When calcium-site yttrium in Cu3CaO4 (Cmmm) (sublattice concentration 1/4) is calculated with r2SCAN meta-GGA, the lattice constant a is 5.435 Å, the lattice constant b is 10.85 Å, the lattice constant c is 3.244 Å, the mean distance from the doped site to its 8 nearest neighbours is 2.420 Å and the change in volume per atom is -0.421 %.
We ran r2SCAN meta-GGA on P substituting for Si (site 5 of 6) in Sn2Ge2Si3 (P1) (1 in 12) and found that its lattice constant a is 4.162 Å, its lattice constant b is 7.114 Å, its lattice constant c is 12.26 Å, its mean distance from the doped site to its 4 nearest neighbours is 2.482 Å and its change in volume per atom is -0.079 %.
We ran HSE06 hybrid DFT on silicon-site cobalt in beta-NaFeO2-type MgSiN2 (sublattice concentration 1/8) and found that its lattice constant a is 5.312 Å, its lattice constant b is 6.456 Å, its lattice constant c is 5.005 Å, its mean distance from the doped site to its 4 nearest neighbours is 1.864 Å and its change in volume per atom is 1.491 %.
When a (100) slab of ordered Hg0.5Zn0.5Se (film thickness ca. 11 Å, Miller–Bravais indices {10-10} in the underlying hexagonal lattice) is calculated with GGA-PBEsol, the lattice constant a is 6.809 Å, the lattice constant b is 8.311 Å, the mean distance to the nearest neighbour is 2.450 Å and the height between the outermost atoms is 8.911 Å.